Formula, Symmetry, Theory, DOS within ~0.4 eV of E_F [states/eV per atom]
Ba1 Ca1 Pd4 Zn4, Cmmm, HSEsol, 0.289
A15 Nb3Si, Pm-3n, HSE, 0.911
C1 La1 Si2 W2, P4/mmm, HSE, 0.296
ZrMoN2, P-6, r²SCAN, 0.197